DFT results

With bond-order (force field), we obtain for Cd4TeSe3 (P-43m) an energy of mixing from CdTe and CdSe in the F-43m structure of 4.681 meV/atom.